DFT results

ordered Ba0.5Ca0.5NbO3 in P4mm, #99, strontium on the calcium site, 1 in 4 by GGA-PBEsol (remark: doubtful: it includes the strain energy of another functional's geometry) -> ΔE_sub -0.47 eV
Pb5Sn2S4Se3 in C2, P substituting for S (site 1 of 4), 1 in 8 by GGA-PBEsol -> ΔE_sub 1.31 eV
ZrP2 in Pnma, Nb substituting for Zr, 1 in 8 by TPSS (remark: doubtful: it includes the strain energy of another functional's geometry) -> ΔE_sub 1.59 eV
CoSi2 in R-3m, Au substituting for Co, under -1% of biaxial strain in the (111) plane, 1 in 8 by SCAN (remark: doubtful: it includes the strain energy of another functional's geometry) -> ΔE_sub 1.49 eV
ZrCuSiAs in P4/nmm, #129, tantalum on the zirconium site, 1 in 8 by GGA-PBE -> ΔE_sub 1.57 eV
Sc2BiSbSe4Te2 in P1, #1, phosphorus on the tellurium site (next to 2 Bi and 1 Sb), 1 in 6 by MACE-MPA-0+D3(BJ) (machine-learned potential) -> ΔE_sub 0.66 eV
CaCu2SnSe4 in I-4, #82, nickel on the copper site (site 1 of 2), 1 in 8 by GGA-PBEsol -> ΔE_sub 0.51 eV
Ge2Si in P21/m, #11, arsenic on the silicon site, 1 in 8 by PET-OMat-S (machine-learned potential) -> ΔE_sub 0.19 eV
thortveitite-type In2Ge2O7 in C2/m, #12, antimony on the germanium site, 1 in 6 by PET-OMat-S (machine-learned potential) -> ΔE_sub 1.83 eV
YScAuGa in P-43m, #215, lanthanum on the yttrium site, 1 in 8 by GGA-PBEsol -> ΔE_sub 0.47 eV
SiO2 in I41/amd, #141, boron on the silicon site, 1 in 10 by LDA (remark: doubtful: it includes the strain energy of another functional's geometry) -> ΔE_sub 5.26 eV
Ga5BP6 in P3m1, #156, carbon on the phosphorus site (site 3 of 6), 1 in 18 by GGA-PBEsol -> ΔE_sub 2.00 eV
bixbyite In2O3 in Ia-3, #206, tin on the indium site (site 2 of 2), 1 in 16 by r²SCAN (remark: doubtful) -> ΔE_sub 0.48 eV
defect chalcopyrite ZnGa2S4 in I-4, #82, chlorine on the sulfur site, 1 in 20 by r²SCAN -> ΔE_sub 1.31 eV
TaMoS3Se in P3m1, Bi substituting for S (site 1 of 3), 1 in 12 by rev-vdW-DF2 -> ΔE_sub 2.37 eV
ordered WSe1.25Te0.75 in P3m1, #156, iodine on the tellurium site (site 2 of 3), 1 in 9 by SevenNet-l3i5+D3(BJ) (machine-learned potential) -> ΔE_sub 0.13 eV
ZrSnSe4 in P2/m, #10, iodine on the selenium site (next to 2 Sn and 1 Zr), 1 in 16 by GGA-PBE (remark: doubtful: it includes the strain energy of another functional's geometry) -> ΔE_sub -0.60 eV
ordered ZnIn0.5Al1.5O4 in Cm, #8, copper on the zinc site (site 2 of 2), 1 in 4 by MACE-MPA-0 (machine-learned potential) -> ΔE_sub 2.41 eV
Au2PbP2 in Cmcm, #63, magnesium on the gold site (2-fold site), 1 in 12 by PET-OMat-S (machine-learned potential) -> ΔE_sub 0.03 eV
β-Si3N4 in P63/m, B substituting for Si, 1 in 12 by GGA-PBE -> ΔE_sub 2.61 eV
Bi3SbTe6, tin on the bismuth site (site 2 of 3) in a sheet, 1 in 6 by GGA-PBEsol -> ΔE_sub 0.28 eV
Sc2InAlO6 in R3, Pb substituting for Al, 1 in 4 by GGA-PBEsol -> ΔE_sub 6.53 eV
rock salt RbH, potassium on the rubidium site, 1 in 27 by MACE-MPA-0 (machine-learned potential) -> ΔE_sub -0.04 eV
In2CS in P3m1, #156, titanium on the indium site (4-fold site), under +1% of biaxial strain in the (0001) plane (on the ordered crystal's own axes), 1 in 18 by WC (remark: doubtful: it includes the strain energy of another functional's geometry) -> ΔE_sub -1.10 eV